- Sn2GeC [Pmm2, No. 25]: PBE (remark: doubtful) near-Fermi-level density of states (DOS, window half-width ≈ 0.2 eV) 0.346 states/eV per atom, mean magnitude of the group velocity on the Fermi surface 6.717 10⁵ m/s